{"compound": "hexagonal ruthenium", "space_group": "P63/mmc", "system": "step along [0001] on the (10-10) surface, vicinal surface: (3-1-20), unreconstructed, step height: one layer, terrace width: 6.7 Å, terrace termination: short d12, edge termination: lowest PBEsol energy, min. CN: 7 (Ru), reported site: Ru with CN 10, r_cut = 3.15 Å", "method": "PBEsol", "atomic shift from the bulk-truncated position perpendicular to the vicinal plane (positive toward the vacuum) [Å]": -0.03, "average relative bond-length change Δd/d_bulk [%]": -1.1, "centroid of the occupied d-projected DOS with respect to EF [eV]": -3.14}
{"compound": "orthorhombic nickel monosilicide", "space_group": "Pnma", "system": "(100) surface, MnP-type structure, axes b < a < c, 15.3 Å slab, relaxed in the 1×1 cell, cut between atomic planes 0.87 Å apart, with Ni outermost on one side and Si on the other, on the side cut with Ni outermost, for the Ni atom 0.36 Å below the outermost atom", "method": "r²SCAN", "remark": "r2SCAN probably overstates the clean faces' magnetism", "vertical shift from the bulk lattice site (positive towards the vacuum) [Å]": -0.44, "lateral atomic relaxation from the bulk-truncated position [Å]": 1.80, "Bader charge [e]": -0.38, "closest Ni-Si contact [Å]": 2.22}
{"compound": "cubic gold", "space_group": "Fm-3m", "system": "(100) surface, slab thickness 16.5 Å, 1×1 surface unit cell, geometry optimized, interplanar distance at the cut 2.06 Å, uppermost Au atom", "method": "r²SCAN", "vertical shift from the bulk lattice site (positive towards the vacuum) [Å]": -0.04, "lateral atomic relaxation from the bulk-truncated position [Å]": 0.00, "Bader charge [e]": -0.04, "minimum Au-Au distance [Å]": 2.894}
{"compound": "cobalt disilicide", "system": "B step (close-packed, with a triangular microfacet) on the (111) surface, CaF2-type, unreconstructed vicinal (221), 10.8 Å wide terraces terminated by a complete Si-Co-Si trilayer, monolayer-high step, lowest-energy edge (PBEsol, midpoint of the chemical potential range), stoichiometric, least coordinated atom Co (CN = 6), at the Co site with CN = 6 within 2.76 Å", "method": "PBEsol", "atomic shift from the bulk-truncated position perpendicular to the vicinal plane (positive toward the vacuum) [Å]": -0.01, "average relative bond-length change Δd/d_bulk [%]": -0.3, "centroid of the occupied d-projected DOS with respect to EF [eV]": -1.94}
{"compound": "cubic ruthenium aluminide", "space_group": "Pm-3m", "system": "step along [1-10] on the (110) surface, (4 4 -1) vicinal, 11.9 Å terraces, step height 1 layer, no reconstruction, 2nd-lowest-energy edge termination (PBEsol, midpoint μ), min. CN = 7 at Ru, Al deficit 0.5 atoms/period vs bulk + terraces, reported site: Al with CN = 11 (r_cut = 3.09 Å)", "method": "PBEsol", "atomic shift from the bulk-truncated position perpendicular to the vicinal plane (positive toward the vacuum) [Å]": -0.01, "average relative bond-length change Δd/d_bulk [%]": 0.1}
{"compound": "nickel disilicide", "system": "B step (close-packed, with a triangular microfacet) on the (111) surface, fluorite structure, unreconstructed, terrace ending in a whole Si-Ni-Si layer, one layer high, from the vicinal (553) surface with terraces 14.3 Å wide, second lowest-energy edge termination in PBEsol at midway chemical potentials, whose least coordinated atom is Ni with 4 neighbours, with 1 fewer Si atom per period than the crystal and its terraces would have, for the Si atom with 7 neighbours within 2.80 Å", "method": "PBEsol", "atomic shift from the bulk-truncated position perpendicular to the vicinal plane (positive toward the vacuum) [Å]": 0.07, "average relative bond-length change Δd/d_bulk [%]": -0.4}
{"compound": "Mo", "space_group": "Im-3m", "system": "step along [1-11] on the (110) surface, unreconstructed, one layer high, from the vicinal (4 3 -1) surface with terraces 8.9 Å wide, for the Mo atom with 8 neighbours within 3.25 Å", "method": "PBEsol", "atomic shift from the bulk-truncated position perpendicular to the vicinal plane (positive toward the vacuum) [Å]": -0.20, "average relative bond-length change Δd/d_bulk [%]": -2.9, "centroid of the occupied d-projected DOS with respect to EF [eV]": -2.21}
{"compound": "Cu", "space_group": "Fm-3m", "system": "step along [010] on the (100) surface, unreconstructed, one layer high, from the vicinal (401) surface with terraces 7.1 Å wide, mean over the Cu atoms with 8 neighbours within 3.03 Å", "method": "PBEsol", "atomic shift from the bulk-truncated position perpendicular to the vicinal plane (positive toward the vacuum) [Å]": -0.07, "average relative bond-length change Δd/d_bulk [%]": -1.2, "centroid of the occupied d-projected DOS with respect to EF [eV]": -2.47}
{"compound": "WSi2", "system": "step along [1-10] on the (110) surface, C11b structure, unreconstructed, one layer high, from the vicinal (1 1 -1) surface with terraces 7.8 Å wide, lowest-energy edge termination in PBEsol at midway chemical potentials, whose least coordinated atom is Si with 5 neighbours, with 1 more Si atom per period than the crystal and its terraces would have, for the Si atom with 7 neighbours within 3.13 Å", "method": "PBEsol", "atomic shift from the bulk-truncated position perpendicular to the vicinal plane (positive toward the vacuum) [Å]": -0.05, "average relative bond-length change Δd/d_bulk [%]": -1.5}
{"compound": "molybdenum disilicide", "system": "step along [3-31] on the (110) surface, C11b structure, unreconstructed, one layer high, from the vicinal (3 2 -3) surface with terraces 5.6 Å wide, mean over the Si atoms with 9 neighbours within 3.13 Å", "method": "PBEsol", "atomic shift from the bulk-truncated position perpendicular to the vicinal plane (positive toward the vacuum) [Å]": 0.11, "average relative bond-length change Δd/d_bulk [%]": 0.7}
{"compound": "cubic rhodium", "space_group": "Fm-3m", "system": "A step (close-packed, with a square microfacet) on the (111) surface, unreconstructed monatomic step, vicinal (112) surface, terrace width 6.2 Å, Rh atom with coordination number 7 (cutoff 3.20 Å)", "method": "PBEsol", "atomic shift from the bulk-truncated position perpendicular to the vicinal plane (positive toward the vacuum) [Å]": -0.13, "average relative bond-length change Δd/d_bulk [%]": -1.8, "centroid of the occupied d-projected DOS with respect to EF [eV]": -2.30}
{"compound": "HfO2", "space_group": "P21/c", "system": "(100) surface, baddeleyite structure, axes a < b < c, β = 100°, 20.2 Å slab, relaxed in the 1×1 cell, cut between atomic planes 0.72 Å apart, with O outermost on both sides, for the outermost O atom", "method": "r²SCAN", "vertical shift from the bulk lattice site (positive towards the vacuum) [Å]": -0.06, "lateral atomic relaxation from the bulk-truncated position [Å]": 0.18, "Bader charge [e]": -1.21, "closest O-Hf contact [Å]": 1.953}
{"compound": "cubic nickel monoaluminide", "space_group": "Pm-3m", "system": "step along [010] on the Al-ended (100) surface, unreconstructed, one layer high, from the vicinal (401) surface with terraces 11.4 Å wide, second lowest-energy edge termination in PBEsol at midway chemical potentials, whose least coordinated atom is Al with 6 neighbours, with 0.5 more Al atoms per period than the crystal and its terraces would have, mean over the Al atoms with 9 neighbours within 2.98 Å", "method": "PBEsol", "atomic shift from the bulk-truncated position perpendicular to the vicinal plane (positive toward the vacuum) [Å]": 0.02, "average relative bond-length change Δd/d_bulk [%]": 1.1}
{"compound": "cubic iridium", "space_group": "Fm-3m", "system": "kink in the step along [011] on the (100) surface, non-reconstructed (11 -2 1) vicinal slab, 8.1 Å kink separation, 9.9 Å terrace width, mean for 8-coordinate iridium atoms counting bonds up to 3.25 Å", "method": "PBEsol", "atomic shift from the bulk-truncated position perpendicular to the vicinal plane (positive toward the vacuum) [Å]": -0.10, "average relative bond-length change Δd/d_bulk [%]": -1.5, "centroid of the occupied d-projected DOS with respect to EF [eV]": -2.97}
{"compound": "cubic titanium nitride", "space_group": "Fm-3m", "system": "(311) surface, 15.3 Å slab cleaved between layers 0.64 Å apart to expose N and Ti on opposite faces, positions optimized in the 1×1 cell, nitrogen lying 1.71 Å below the highest atom of the titanium face", "method": "r²SCAN", "remark": "r2SCAN probably overstates the clean faces' magnetism", "vertical shift from the bulk lattice site (positive towards the vacuum) [Å]": 0.03, "lateral atomic relaxation from the bulk-truncated position [Å]": 0.03, "Bader charge [e]": -1.89, "closest N-Ti contact [Å]": 1.986, "local magnetic moment [μB]": 0.00}
{"compound": "cubic rhodium aluminide", "space_group": "Pm-3m", "system": "(100) surface, Al termination, Rh site 1.42 Å deeper than the outermost atom, 17.9 Å slab with Rh-terminated back face, cleaved at a 1.49 Å interplanar gap, geometry optimized with 1×1 periodicity", "method": "r²SCAN", "remark": "r2SCAN probably overstates the clean faces' magnetism", "vertical shift from the bulk lattice site (positive towards the vacuum) [Å]": 0.07, "lateral atomic relaxation from the bulk-truncated position [Å]": 0.00, "Bader charge [e]": -2.34, "closest Rh-Al contact [Å]": 2.541, "local magnetic moment [μB]": 0.26}
{"compound": "Ag", "space_group": "Fm-3m", "system": "kink in the step along [011] on the (100) surface, unreconstructed, from the vicinal (29 -5 3) surface with kinks 11.5 Å apart and terraces 10.4 Å wide, for the Ag atom with 6 neighbours within 3.44 Å", "method": "PBEsol", "atomic shift from the bulk-truncated position perpendicular to the vicinal plane (positive toward the vacuum) [Å]": -0.15, "average relative bond-length change Δd/d_bulk [%]": -2.6, "centroid of the occupied d-projected DOS with respect to EF [eV]": -3.99}